Computed values

Task: estimate the r²SCAN+rVV10 result for a sheet of NbWTe3S.
Answer: WF 5.17 eV

Task: estimate the r²SCAN+rVV10 result for a two-dimensional crystal of alpha-AgF2 (#61) (2-layer slab).
Answer: WF 7.14 eV